First-principles data

Task: estimate the DFT-r2SCAN result for Zn incorporated on the Pt sublattice (Zn_Pt) (site 3 of 4) in tetragonal Pt9AlSn2 in P4/mmm, tetragonal (1 in 36).
Answer: substitution energy -0.1 eV

Q: What does r2SCAN+D3(BJ) give for ZrSi3S8 in P-3m1?
A: The density is 3.089 g/cm³, the mean distance to the nearest neighbour is 2.353 Å, the lattice constant a is 6.780 Å, the lattice constant c is 5.834 Å, the mean distance from Si to its 6 nearest neighbours is 2.339 Å and the mean distance from Zr to its 6 nearest neighbours is 2.508 Å.

Task: estimate the DFT-PBEsol result for Ba incorporated on the Ca sublattice (Ba_Ca) (site 2 of 3) in monoclinic SrCa3Hf4O12 in Pm, monoclinic (1 in 6).
Answer: calculated widest gap near the Fermi level 4.288 eV and calculated gap between filled and empty levels 4.288 eV

Task: estimate the DFT-r2SCAN result for a (100)-oriented orthorhombic CsAlH2 surface in Cmcm, orthorhombic (8.9 Å film).
Answer: surface energy 0.4 J/m2

Task: estimate the MS2 result for PbSnPo2 in R-3m.
Answer: calculated band gap 0.0 eV

Q: What does mBEEF give for a neutral Te-on-Cd antisite (Te_Cd) (site 5 of 7) in rhombohedral Cd7STe6 in R3m, rhombohedral (42-atom cell)?
A: The calculated widest gap near the Fermi level is 0.976 eV and the calculated gap between filled and empty levels is 0.976 eV.

Q: What does DFT-r2SCAN give for a neutral Li vacancy in KLiSO4 in P63 (42-atom cell)?
A: The mean outward shift of the defect site's first shell of neighbours is 0.155 Å and the largest shift of a host atom is 0.220 Å.

Q: What does DFT (LDA) give for orthorhombic Ba6Au3SbAs2 in Immm, orthorhombic (remark: doubtful: it includes the strain energy of another functional's geometry)?
A: The energy of mixing from Ba2AuSb and Ba2AuAs in the Fm-3m structure is -0.780 meV/atom.

Task: estimate the DFT-r2SCAN result for a (110)-oriented tetragonal Pd5Ni surface in P4/mmm, tetragonal (7.7 Å film).
Answer: work function 5.0 eV

Task: estimate the DFT-PBEsol result for a (010)-oriented monoclinic PbCdSn2Te4 surface in C2/m, monoclinic (6.6 Å film).
Answer: calculated band gap 0.0 eV

Task: estimate the PBEsol+U result for a (001)-oriented monoclinic UCrO4 surface in P21/c, monoclinic (10.7 Å film) (remark: doubtful: it includes the strain energy of another functional's geometry).
Answer: surface energy 1.2 J/m2

Task: estimate the HSE12s result for YTiCu5Pd in Pmm2.
Answer: calculated band gap 0.0 eV

Task: estimate the DFT-r2SCAN result for a neutral C interstitial in La6PtSe3S2 in P-1 (36-atom cell).
Answer: largest shift of a host atom 0.573 Å

Task: estimate the DFT-HSE06 result for a (100)-oriented monoclinic Cd2Zn3SSe4 surface in C2, monoclinic (18.2 Å film).
Answer: electron affinity 4.4 eV

Task: estimate the BEEF-vdW result for a neutral Cu-on-Ag antisite (Cu_Ag) in cubic AgCu2 in Fd-3m, cubic (48-atom cell).
Answer: density of states within about 0.4 eV of the Fermi level 0.286 states/eV per atom

Q: What does DFT-PBEsol give for ilmenite-type NaMnCl3?
A: The net moment is 1.0 μB/atom.